Computed values

compound	symmetry	functional	mean distance from Cu to its 4 nearest neighbours [Å]
orthorhombic Sr$_{4}$Cu$_{3}$NiGe$_{2}$Si$_{2}$	Fmm2	DFT (r2SCAN)	2.490